Within vdW-DF3-opt1, CuRh$_4$Sr$_2$Sb$_3$ in No. 115 is found to have a density of states within about 0.4 eV of the Fermi level of 0.660 states/eV per atom.
Within AM05, Ir substituting for Co (12-fold site) in Co2Al5 in P63/mmc (1 in 8) is found to have a density of states within about 0.4 eV of the Fermi level of 0.274 states/eV per atom.